First-principles data

compound  case  functional  remark  Eth (thermochemical, 0 K) [eV]
H-loss channel forming H₂CS⁻ in DEA to gaseous CH₂SH  parent molecule: sulfanylmethyl radical  B2GP-PLYP-D3(BJ)//ωB97X-D3(BJ)  not checked against measurements  1.32
gas-phase dissociative electron attachment e⁻ + SrMe → Sr + CH3⁻  -  PBE0-D3(BJ)//ωB97X-D3(BJ)  not checked against measurements  1.60
the gas-phase dissociative electron attachment e⁻ + BEtCl → BEt + Cl⁻  -  B2GP-PLYP-D3(BJ)//ωB97X-D3(BJ)  not checked against measurements  0.67
Sn(OH)⁺ formation from gas-phase SnF(OH) (e⁻ + SnF(OH) → Sn(OH)⁺ + F + 2e⁻)  -  ωB97M-V//ωB97X-D3(BJ)  not checked against measurements  12.00